Relaxed structures from a DFT study of Ge on Al's site at the Sb core of the 30° Shockley partial in AlSb (F-43m)

They can include metastable forms and reference structures, such as a clean host or a free molecule. Learned potentials proposed many of the starting structures, and made any amorphous part.

The defect in the dipole's cell (Al287GeSb288, charge -2, net moment 1 μB), relaxed in r2SCAN:
576
Lattice="23.3494 -21.4254 1.0394 22.1577 21.4254 -0.9375 0 0 17.4789" pbc="T T T"
Sb 13.61 10.239 -0.407
Al 16.15 11.125 -0.268
Al 31.303 11.174 -0.318
Sb 18.729 6.682 -0.223
Sb 26.316 6.678 -0.181
Al 21.257 7.566 -0.182
Al 28.829 7.572 -0.236
Sb 21.233 10.241 -0.192
Sb 28.799 10.244 -0.234
Al 23.759 11.133 -0.182
Sb 16.181 13.808 -0.236
Al 18.72 14.695 -0.155
Al 26.29 14.709 -0.165
Al 26.388 4.005 -0.125
Sb 23.767 13.808 -0.138
Sb 18.785 17.372 -0.06
Sb 26.331 17.383 -0.073
Al 16.557 0.446 0.025
Al 21.324 18.28 -0.029
Al 29.269 -3.118 0.245
Al 14.114 -3.142 0.29
Sb 34.463 -3.909 0.412
Al 34.444 -6.615 0.518
Al 11.671 -6.732 0.551
Sb 11.638 -4.081 0.586
Sb 9.145 -7.596 0.665
Al 6.694 -3.128 0.802
Al 37.023 -3.065 0.909
Sb 6.827 -0.446 0.979
Al 4.346 0.458 1.075
Sb 44.867 -0.463 1.171
Al 42.378 0.45 1.235
Sb 4.612 3.134 1.332
Sb 37.188 -0.404 1.367
Al 7.178 4.007 1.402
Sb 7.238 6.69 1.497
Al 37.576 4.083 1.618
Sb 37.619 6.744 1.658
Al 9.795 7.533 1.684
Sb 12.406 3.002 1.791
Sb 35.068 3.263 1.809
Al 32.585 7.626 1.807
Sb 32.57 10.283 1.836
Al 12.342 11.165 1.751
Al 14.943 3.941 1.931
Sb 14.893 6.638 1.853
Sb 30.093 6.683 1.939
Al 17.429 7.546 1.948
Sb 17.422 10.23 1.929
Sb 20.084 3.115 2.048
Al 30.157 4.008 2.002
Sb 22.529 6.675 2.009
Al 25.049 7.562 2.004
Sb 25.015 10.234 1.998
Al 19.956 11.122 1.99
Al 27.533 11.123 1.96
Sb 19.975 13.801 2.032
Sb 27.524 13.791 2.005
Sb 32.738 -0.451 2.116
Ge 12.526 0.266 2.125
Sb 27.652 3.11 2.064
Al 22.601 4.002 2.069
Al 22.505 14.698 2.055
Sb 22.556 17.374 2.149
Al 25.083 18.286 2.13
Sb 17.797 -0.461 2.223
Sb 25.304 -0.458 2.209
Al 20.279 0.446 2.204
Al 27.812 0.437 2.174
Sb 20.392 -18.296 2.399
Al 22.916 -17.392 2.364
Sb 22.99 -14.715 2.444
Al 22.991 -6.688 2.441
Sb 22.932 -4.015 2.362
Al 17.888 -3.133 2.377
Al 25.451 -3.129 2.371
Al 17.973 -13.803 2.506
Al 25.52 -13.824 2.454
Sb 17.978 -11.134 2.531
Sb 25.546 -11.145 2.48
Al 28.081 -10.265 2.532
Al 20.495 -10.247 2.481
Sb 20.473 -7.575 2.457
Sb 28.073 -7.585 2.496
Al 15.436 -6.711 2.532
Sb 15.393 -4.042 2.459
Sb 30.563 -4.012 2.473
Al 33.089 -3.076 2.527
Al 30.605 -6.691 2.575
Al 35.05 0.723 2.617
Sb 33.166 -11.189 2.681
Al 12.949 -10.313 2.654
Sb 12.951 -7.667 2.673
Sb 35.714 -7.56 2.735
Al 10.398 -3.26 2.842
Al 7.878 -6.741 2.871
Al 38.263 -6.704 2.977
Sb 7.876 -4.084 2.965
Sb 38.32 -4.023 3.07
Al 40.883 -3.145 3.173
Sb 3.054 -0.454 3.228
Al 7.982 0.445 3.243
Al 0.569 0.456 3.291
Sb 41.136 -0.474 3.404
Al 38.643 0.4 3.507
Sb 10.351 -0.679 3.596
Sb 8.449 3.086 3.595
Sb 38.796 3.102 3.753
Al 11.06 3.854 3.921
Sb 11.067 6.577 3.893
Al 36.367 7.618 3.865
Al 33.866 4.186 4.006
Sb 33.828 6.824 4
Al 13.597 7.531 4.01
Sb 13.607 10.233 3.96
Al 31.307 11.134 4.047
Sb 18.725 6.674 4.146
Al 28.83 7.567 4.131
Sb 28.795 10.235 4.133
Al 16.145 11.127 4.101
Sb 16.17 13.814 4.136
Sb 16.269 3.098 4.153
Sb 31.424 3.111 4.174
Al 18.791 3.998 4.214
Al 26.384 3.998 4.243
Sb 26.317 6.672 4.187
Al 21.253 7.56 4.187
Sb 21.229 10.235 4.176
Al 23.754 11.126 4.187
Sb 23.76 13.801 4.23
Al 18.711 14.696 4.22
Al 26.281 14.698 4.204
Al 31.519 0.414 4.325
Sb 23.874 3.108 4.265
Sb 18.767 17.374 4.323
Sb 26.313 17.371 4.293
Al 21.305 18.281 4.348
Sb 14.024 -0.478 4.366
Sb 21.539 -0.453 4.403
Sb 29.021 -0.459 4.404
Al 16.504 0.431 4.367
Al 24.039 0.437 4.386
Sb 24.156 -18.29 4.544
Al 21.661 -3.125 4.538
Al 19.14 -17.399 4.601
Al 26.699 -17.389 4.559
Sb 26.779 -14.71 4.641
Al 21.73 -13.823 4.636
Sb 24.259 -7.581 4.636
Al 19.211 -6.689 4.645
Sb 19.154 -4.019 4.57
Sb 26.731 -4.023 4.58
Al 14.121 -3.156 4.638
Al 29.255 -3.122 4.623
Sb 19.211 -14.719 4.676
Al 29.326 -13.841 4.719
Sb 29.36 -11.152 4.73
Sb 21.75 -11.145 4.664
Al 16.72 -10.252 4.728
Al 24.275 -10.257 4.662
Sb 16.702 -7.585 4.713
Al 26.788 -6.698 4.666
Sb 14.213 -11.155 4.833
Al 31.901 -10.263 4.842
Sb 31.915 -7.564 4.784
Sb 34.48 -3.909 4.777
Al 11.691 -6.862 4.885
Al 34.449 -6.617 4.884
Sb 11.701 -4.238 4.908
Sb 9.14 -7.634 5.028
Al 6.665 -3.128 5.173
Al 35.109 0.722 5.232
Al 37.062 -3.1 5.259
Sb 6.709 -0.446 5.4
Al 4.256 0.475 5.448
Sb 44.81 -0.46 5.567
Al 42.314 0.447 5.642
Sb 37.419 -0.473 5.719
Sb 4.605 3.138 5.702
Al 7.19 3.975 5.792
Sb 7.241 6.665 5.872
Al 37.601 4.084 5.959
Sb 37.627 6.744 6.03
Al 9.796 7.519 6.049
Sb 35.111 3.238 6.135
Al 12.34 11.161 6.12
Sb 12.425 3.042 6.175
Sb 14.904 6.664 6.222
Al 32.58 7.635 6.214
Sb 32.569 10.288 6.227
Al 14.952 3.979 6.301
Al 30.147 4.012 6.341
Sb 30.088 6.686 6.311
Al 17.438 7.556 6.316
Sb 17.426 10.236 6.296
Al 27.534 11.121 6.329
Sb 20.081 3.113 6.42
Sb 27.644 3.11 6.435
Al 22.599 3.998 6.44
Sb 22.528 6.672 6.378
Al 25.048 7.56 6.372
Sb 25.015 10.232 6.367
Al 19.96 11.122 6.359
Sb 19.977 13.798 6.399
Sb 27.525 13.788 6.371
Al 22.505 14.695 6.423
Sb 32.956 -0.391 6.469
Sb 22.553 17.369 6.515
Al 25.076 18.281 6.497
Sb 10.384 -0.711 6.564
Sb 17.76 -0.458 6.58
Sb 25.276 -0.462 6.6
Al 12.791 0.4 6.561
Al 20.255 0.442 6.566
Al 27.772 0.437 6.575
Al 22.901 -17.39 6.739
Sb 22.927 -4.017 6.74
Al 17.883 -3.128 6.746
Al 25.445 -3.131 6.746
Sb 20.375 -18.297 6.774
Sb 22.984 -14.713 6.815
Al 25.515 -13.82 6.827
Sb 20.471 -7.575 6.836
Al 22.989 -6.69 6.816
Sb 15.388 -4.034 6.826
Sb 30.588 -3.99 6.838
Al 17.977 -13.8 6.876
Sb 17.978 -11.132 6.907
Sb 25.547 -11.141 6.851
Al 28.083 -10.258 6.902
Al 20.495 -10.247 6.855
Sb 28.082 -7.575 6.865
Al 15.431 -6.705 6.9
Al 30.617 -6.675 6.942
Al 33.12 -3.042 6.885
Sb 33.166 -11.2 7.046
Al 12.95 -10.314 7.044
Sb 12.95 -7.67 7.064
Sb 35.709 -7.562 7.107
Al 10.424 -3.324 7.07
Al 7.88 -6.742 7.23
Sb 7.884 -4.084 7.315
Al 38.255 -6.702 7.358
Sb 38.301 -4.019 7.468
Al 40.861 -3.136 7.557
Sb 3.023 -0.462 7.604
Al 8.134 0.385 7.572
Al 0.557 0.461 7.66
Sb 41.046 -0.457 7.826
Al 38.544 0.476 7.966
Sb 8.499 3.047 7.97
Sb 38.778 3.152 8.141
Al 36.368 7.608 8.242
Al 11.081 3.887 8.308
Sb 11.072 6.6 8.268
Sb 13.61 10.241 8.33
Al 33.865 4.062 8.351
Sb 33.853 6.732 8.361
Al 13.603 7.542 8.383
Al 31.301 11.166 8.417
Sb 16.267 3.108 8.522
Sb 31.389 3.137 8.534
Sb 18.728 6.679 8.517
Al 28.827 7.568 8.504
Sb 21.231 10.238 8.547
Sb 28.797 10.239 8.504
Al 16.151 11.126 8.471
Sb 16.179 13.809 8.503
Al 31.605 0.474 8.613
Sb 23.873 3.109 8.638
Al 18.789 4.003 8.584
Al 26.385 4.003 8.616
Sb 26.313 6.676 8.559
Al 21.256 7.563 8.557
Al 23.757 11.129 8.557
Sb 23.763 13.804 8.599
Al 18.719 14.695 8.587
Al 26.285 14.703 8.57
Sb 29.098 -0.45 8.739
Al 16.49 0.439 8.745
Sb 18.781 17.371 8.683
Sb 26.324 17.376 8.654
Al 21.319 18.279 8.718
Sb 14.014 -0.473 8.798
Sb 21.501 -0.453 8.779
Al 24.006 0.437 8.767
Sb 24.156 -18.288 8.911
Al 26.699 -17.386 8.93
Sb 19.138 -4.015 8.947
Sb 26.741 -4.016 8.948
Al 21.647 -3.124 8.912
Al 19.139 -17.392 8.981
Sb 19.21 -14.714 9.05
Sb 26.779 -14.709 9.011
Al 21.73 -13.821 9.01
Sb 21.753 -11.143 9.036
Al 24.278 -10.254 9.033
Sb 24.266 -7.578 9.007
Al 19.198 -6.687 9.02
Al 26.794 -6.692 9.034
Al 14.114 -3.145 9.002
Al 29.269 -3.118 8.986
Al 29.328 -13.843 9.085
Sb 29.36 -11.154 9.097
Al 16.711 -10.25 9.102
Sb 16.686 -7.58 9.089
Sb 14.203 -11.155 9.224
Al 31.901 -10.266 9.206
Sb 31.912 -7.566 9.152
Al 11.677 -6.771 9.24
Sb 34.463 -3.911 9.151
Al 34.443 -6.618 9.256
Sb 11.661 -4.13 9.261
Sb 9.143 -7.606 9.395
Al 6.683 -3.13 9.538
Al 37.023 -3.066 9.65
Sb 6.766 -0.449 9.722
Al 4.296 0.463 9.781
Sb 44.849 -0.466 9.942
Al 42.366 0.448 9.991
Sb 37.19 -0.406 10.111
Sb 4.617 3.131 10.062
Al 7.204 3.964 10.146
Sb 7.246 6.66 10.231
Al 37.577 4.083 10.366
Sb 37.62 6.744 10.413
Al 9.795 7.533 10.42
Al 32.587 7.637 10.548
Al 12.342 11.165 10.49
Sb 10.286 -0.613 10.604
Sb 12.432 3.049 10.551
Sb 35.069 3.263 10.552
Sb 14.908 6.673 10.593
Sb 32.569 10.296 10.579
Al 14.948 3.988 10.673
Al 30.158 4.013 10.742
Sb 22.528 6.675 10.75
Sb 30.095 6.689 10.68
Al 17.441 7.563 10.688
Al 25.048 7.564 10.744
Sb 17.43 10.243 10.669
Sb 25.018 10.237 10.738
Al 19.963 11.13 10.73
Al 27.537 11.132 10.697
Sb 27.533 13.8 10.738
Sb 20.076 3.115 10.791
Sb 27.654 3.113 10.804
Al 22.595 4 10.81
Sb 19.982 13.808 10.773
Al 22.513 14.703 10.795
Sb 25.306 -0.457 10.948
Sb 32.741 -0.452 10.855
Al 12.668 0.385 10.945
Al 20.224 0.444 10.948
Al 27.814 0.439 10.913
Sb 22.569 17.378 10.889
Al 25.1 18.288 10.867
Sb 17.72 -0.447 10.974
Sb 20.389 -18.297 11.142
Al 22.91 -17.39 11.109
Sb 22.93 -4.014 11.106
Al 17.861 -3.119 11.122
Al 25.45 -3.128 11.112
Sb 22.988 -14.714 11.186
Al 25.518 -13.822 11.198
Sb 25.547 -11.144 11.221
Al 20.494 -10.246 11.225
Sb 20.472 -7.574 11.203
Sb 28.074 -7.583 11.234
Al 22.991 -6.688 11.183
Sb 15.361 -4.017 11.207
Sb 30.565 -4.013 11.212
Al 17.972 -13.801 11.25
Sb 17.977 -11.131 11.276
Al 28.081 -10.262 11.268
Al 15.414 -6.686 11.275
Al 30.607 -6.692 11.313
Al 33.09 -3.077 11.267
Sb 33.166 -11.189 11.416
Al 12.931 -10.251 11.415
Sb 12.908 -7.588 11.445
Al 10.386 -3.113 11.406
Al 35.052 0.723 11.358
Sb 35.714 -7.559 11.474
Al 7.887 -6.723 11.6
Al 38.263 -6.703 11.718
Sb 7.906 -4.07 11.678
Sb 38.321 -4.023 11.812
Al 40.884 -3.146 11.918
Al 8.222 0.408 11.879
Sb 3.091 -0.454 11.981
Al 0.597 0.453 12.045
Sb 41.135 -0.477 12.159
Al 38.642 0.396 12.256
Sb 8.493 3.071 12.34
Sb 38.798 3.096 12.496
Sb 11.072 6.617 12.637
Al 36.36 7.643 12.608
Al 11.07 3.909 12.662
Al 33.867 4.191 12.746
Sb 33.827 6.831 12.74
Sb 13.613 10.247 12.701
Al 13.606 7.548 12.754
Al 16.151 11.136 12.842
Al 31.313 11.165 12.787
Sb 16.259 3.112 12.894
Sb 31.426 3.114 12.914
Sb 18.726 6.677 12.888
Sb 26.321 6.679 12.927
Al 21.254 7.563 12.928
Al 28.834 7.582 12.87
Sb 21.235 10.24 12.916
Sb 28.802 10.253 12.873
Al 23.76 11.133 12.927
Sb 16.176 13.821 12.877
Al 26.297 14.709 12.941
Sb 23.875 3.112 13.004
Al 18.786 4 12.957
Al 26.385 4.004 12.982
Sb 23.773 13.808 12.969
Al 18.718 14.701 12.961
Sb 26.345 17.383 13.028
Sb 21.529 -0.451 13.128
Sb 29.024 -0.459 13.141
Al 16.414 0.442 13.138
Al 24.033 0.44 13.118
Al 31.522 0.417 13.063
Sb 18.779 17.377 13.064
Al 21.321 18.283 13.089
Sb 13.912 -0.464 13.186
Sb 24.165 -18.291 13.28
Al 19.141 -17.4 13.344
Al 26.71 -17.395 13.294
Sb 19.139 -4.012 13.308
Sb 26.734 -4.023 13.318
Al 21.649 -3.122 13.276
Sb 19.214 -14.72 13.416
Sb 26.784 -14.715 13.38
Al 21.733 -13.824 13.378
Al 29.331 -13.84 13.443
Sb 21.753 -11.146 13.404
Al 24.278 -10.257 13.403
Sb 24.263 -7.581 13.375
Al 19.2 -6.683 13.384
Al 26.79 -6.697 13.404
Al 14.079 -3.126 13.388
Al 29.258 -3.122 13.362
Sb 29.362 -11.151 13.462
Al 16.714 -10.239 13.468
Sb 16.687 -7.572 13.45
Sb 31.916 -7.563 13.522
Sb 34.479 -3.91 13.516
Sb 14.2 -11.121 13.58
Al 31.903 -10.262 13.578
Al 11.633 -6.648 13.629
Al 34.45 -6.617 13.624
Sb 11.575 -3.972 13.644
Sb 9.141 -7.598 13.768
Al 6.713 -3.136 13.903
Al 37.061 -3.101 14
Al 35.106 0.723 13.973
Sb 6.917 -0.462 14.059
Al 4.422 0.454 14.147
Sb 44.836 -0.46 14.318
Al 42.334 0.446 14.388
Sb 4.632 3.131 14.43
Sb 37.412 -0.475 14.462
Al 7.197 4.002 14.503
Sb 7.245 6.688 14.598
Al 37.601 4.084 14.693
Sb 37.629 6.744 14.758
Al 9.798 7.538 14.792
Sb 12.404 3.05 14.91
Sb 35.111 3.239 14.873
Al 12.343 11.168 14.862
Al 14.935 3.976 15.043
Sb 14.902 6.664 14.966
Sb 30.091 6.696 15.049
Al 32.582 7.649 14.953
Sb 17.429 10.239 15.035
Sb 32.567 10.307 14.966
Al 30.149 4.019 15.079
Sb 22.532 6.677 15.118
Al 17.437 7.558 15.057
Al 25.052 7.567 15.111
Sb 25.022 10.241 15.107
Al 19.963 11.127 15.098
Al 27.541 11.137 15.07
Sb 19.986 13.804 15.139
Sb 27.54 13.808 15.115
Sb 32.954 -0.391 15.209
Sb 20.083 3.116 15.159
Sb 27.647 3.114 15.172
Al 22.601 4.003 15.179
Al 22.516 14.702 15.162
Al 25.109 18.291 15.234
Sb 17.759 -0.452 15.303
Sb 25.279 -0.46 15.329
Al 20.256 0.444 15.293
Al 27.775 0.44 15.309
Sb 22.578 17.378 15.253
Al 12.588 0.392 15.359
Sb 20.384 -18.298 15.513
Al 22.912 -17.395 15.477
Sb 22.928 -4.016 15.472
Al 17.862 -3.122 15.484
Al 25.446 -3.13 15.482
Sb 22.99 -14.716 15.555
Al 17.979 -13.799 15.612
Al 25.521 -13.823 15.565
Sb 17.98 -11.13 15.639
Sb 25.55 -11.143 15.59
Al 28.086 -10.258 15.636
Al 20.496 -10.246 15.591
Sb 20.472 -7.575 15.567
Sb 28.084 -7.576 15.602
Al 15.417 -6.69 15.64
Al 22.99 -6.689 15.551
Sb 15.361 -4.023 15.566
Sb 30.589 -3.991 15.577
Al 33.12 -3.042 15.624
Al 30.619 -6.676 15.681
Sb 33.167 -11.185 15.789
Al 12.926 -10.235 15.772
Sb 12.901 -7.567 15.788
Sb 35.711 -7.557 15.848
Al 10.405 -3.088 15.931
Al 7.895 -6.71 15.978
Al 38.258 -6.699 16.098
Sb 7.917 -4.052 16.068
Sb 38.304 -4.017 16.207
Al 40.865 -3.135 16.294
Sb 3.135 -0.451 16.319
Al 8.143 0.441 16.294
Al 0.637 0.453 16.387
Sb 41.046 -0.457 16.56
Sb 10.512 -0.556 16.656
Al 38.544 0.477 16.703
Sb 8.451 3.101 16.704
Sb 38.78 3.152 16.875
Al 11.045 3.888 17.028
Sb 11.066 6.603 17.012
Al 36.366 7.61 16.961
Al 33.863 4.063 17.088
Sb 33.852 6.733 17.095
Al 13.598 7.539 17.125
Sb 16.274 3.105 17.257
Sb 31.388 3.137 17.271
Al 18.793 4.007 17.324
Al 31.602 0.474 17.352
Sb 23.877 3.11 17.375
Sb 14.101 -0.483 17.457
Sb 21.518 -0.453 17.501
Sb 29.096 -0.45 17.477
Al 24.018 0.437 17.498
Sb 24.172 -18.291 17.647
Al 21.651 -3.124 17.644
Al 19.143 -17.392 17.717
Al 26.714 -17.396 17.66
Sb 26.786 -14.716 17.747
Al 21.733 -13.821 17.746
Sb 24.266 -7.578 17.743
Al 19.201 -6.69 17.749
Sb 19.143 -4.018 17.67
Sb 26.741 -4.017 17.685
Sb 19.212 -14.714 17.785
Al 29.329 -13.835 17.816
Sb 21.755 -11.144 17.772
Sb 29.36 -11.148 17.835
Al 16.713 -10.254 17.833
Al 24.28 -10.254 17.77
Sb 16.69 -7.586 17.813
Al 26.795 -6.694 17.772
Sb 14.201 -11.153 17.921
Al 31.901 -10.261 17.95
Sb 31.912 -7.563 17.894
